Task: estimate the TASK result for an O vacancy with added N near the interface of SiO2 on Si0.75Ge0.25(001) strained to Si (0.3 Å into the Si0.75Ge0.25 from interface 1) (remark: one site in one model; one charge is only metastable; the defect moves or rebonds away from this site; the same calculation in HSE06 missed its lab check).
Answer: Fermi level position above the Si0.75Ge0.25 VBM where the stable charge state changes between +1 and 0 -0.10 eV and Fermi level position above the Si0.75Ge0.25 VBM where the stable charge state changes between +1 and -1 -0.18 eV